Task: estimate the hybrid DFT (HSE06) result for Ni6AlGaSi4 (P6/mmm).
Answer: E<sub>f</sub> -0.52 eV/atom

Task: estimate the revTPSS result for Ga<sub>2</sub>HfO<sub>5</sub> (Cmcm) (remark: doubtful: it includes the strain energy of another functional's geometry).
Answer: E<sub>f</sub> -2.44 eV/atom

Q: What does DFT-PBEsol give for kesterite-type CZSiS?
A: The E<sub>f</sub> is -0.60 eV/atom.

Q: What does DFT (r2SCAN) give for Co<sub>2</sub>AgNi<sub>2</sub>Al<sub>5</sub> (Amm2) (remark: doubtful: it includes the strain energy of another functional's geometry)?
A: The E<sub>f</sub> is -0.44 eV/atom.

Task: estimate the MACE-MPA-0 (machine-learned potential) result for MgZnMo2P4 (P-3m1).
Answer: E<sub>f</sub> -0.39 eV/atom

Task: estimate the DFT (r2SCAN) result for Hf3PtTe8 (P-3m1) (remark: doubtful: it includes the strain energy of another functional's geometry).
Answer: E<sub>f</sub> -0.85 eV/atom

Task: estimate the DFT-PBEsol result for FeRu<sub>4</sub>In<sub>5</sub> (P4/mmm).
Answer: E<sub>f</sub> 0.13 eV/atom

Task: estimate the r2SCAN+rVV10 result for Ca3CdO4 (Pmmm) (remark: doubtful: it includes the strain energy of another functional's geometry).
Answer: E<sub>f</sub> -2.82 eV/atom

Task: estimate the AM05 result for PtPdGeSi (Pm) (remark: doubtful: it includes the strain energy of another functional's geometry).
Answer: E<sub>f</sub> -0.55 eV/atom

Q: What does MACE-MPA-0 (machine-learned potential) give for CsCrTe2 (R3m)?
A: The E<sub>f</sub> is -0.54 eV/atom.

Q: What does r2SCAN+rVV10 give for CdLa<sub>2</sub>MnO<sub>6</sub> (R3) (ordered R3 structure with 43% unlike-atom pairs) (remark: doubtful: it includes the strain energy of another functional's geometry)?
A: The E<sub>f</sub> is -2.76 eV/atom.

Q: What does MACE-MPA-0 (machine-learned potential) give for Ti<sub>2</sub>Co<sub>4</sub>AgIr (P4/mmm)?
A: The E<sub>f</sub> is -0.20 eV/atom.